Calculated properties

According to r2SCAN, the point defect Ru_Mg in MgZn7Se8 in F-43m, no. 216 (an ordered alloy) (remark: this charge state isn't settled) has a Bader charge of the Ru atom (defect charge 0) of 0.63 e.